Computed values

scandium digermanide (Cmcm), +2.4% uniaxial strain along [001]
functional: PET-OMAD-S (machine-learned potential)
remark: without LO-TO splitting
highest zone-center phonon: 262 cm⁻¹